{"formula": "Al10CoMo", "sg": "R-3", "case": "uniaxial [1-100] strain of -1.5%, laterally clamped", "xc": "EAM (force field)", "remark": "doubtful: it relaxed to a cell whose proportions differ from the given one's by over 8%", "E_strain [meV/atom]": 1.650, "σ_uniaxial (tensile > 0) [GPa]": -2.193}
{"formula": "rock-salt VN", "sg": "Fm-3m", "case": "on the lattice of VC", "xc": "DFT-PBEsol", "electronic density of states at the Fermi level N(EF) [states/eV per atom]": 0.867, "average vF [10⁵ m/s]": 4.545}